Calculated properties

| crystal | space group | case | functional | remark | magnetic moment [μB/atom] |
|---|---|---|---|---|---|
| PuCl3 | P6_3/m | (0001) plane strained biaxially by +4.5%, remaining dimensions unchanged | SOGGA | - | 1.25 |
| SrCuCrAs2 | F222 | - | HSE06 | - | 0.60 |
| SrMn2Cl6 | P-31m | - | HSE06 | - | 1.11 |
| AgCo4Sn | F-43m | - | optB86b-vdW | - | 0.97 |
| MnAl | Pm-3m | (111) biaxial strain, ε = +1% | PBEsol | - | 0.93 |
| alpha-O | C2/m | - | r2SCAN | - | 1.00 |
| Sr2MnPbTe4 | P2/m | on the lattice of Sr2CaPbTe4 | PBEsol | - | 0.62 |
| Ni3Co4Ge2 | P-3m1 | - | r2SCAN | - | 0.82 |
| MnGa2 | P4/mmm | - | v2-sregTM | - | 0.59 |
| MnCoNi4 | Pmm2 | under 10 GPa | HSE06 | doubtful: the cell isn't fully relaxed | 1.52 |
| MnCu4In | F-43m | - | HSE06 | - | 0.72 |
| HfFeIrAl | F-43m | using the HfFeIrIn cell parameters | PBEsol | - | 0.00 |
| HfVI6 | C2/m | (0001) plane strained biaxially by +1.5%, remaining dimensions unchanged | LDA | - | 0.00 |
| VTl2F4 | I4/mmm | - | AM05+U | - | 0.43 |
| Ba2Cu2CoO2S2 | I4/mmm | under 12 GPa | EV93 | - | 0.19 |
| Fe2PtPd | P4/mmm | +2.4% biaxial strain in the (001) plane | TPSS | - | 1.72 |
| NiSnF6 | R-3 | -3% [0001] uniaxial strain | r2SCAN | - | 0.25 |
| CoNiAgIr | Pmm2 | +1% [010] uniaxial strain, lateral dimensions fixed | HSE06 | - | 1.06 |
| Fe4Al3 | I4/mmm | +4.5% [001] uniaxial strain, lateral dimensions fixed | LDA | - | 1.13 |
| inverse Heusler Mn2RuSn | F-43m | -0.5% biaxial strain in the (111) plane | LDA | - | 1.66 |
| TiNiCo4 | F-43m | - | rev-vdW-DF2 | - | 0.89 |
| CrGa2S4 | P-3m1 | - | LDA+U | - | 0.56 |
| Ba2IrZnO6 | Fm-3m | (001) biaxial strain, ε = -1% | HSE06 | not the ground state | 0.30 |
| CoMo3 | Immm | +1% uniaxial strain along [001], other dimensions held | LDA | - | 0.29 |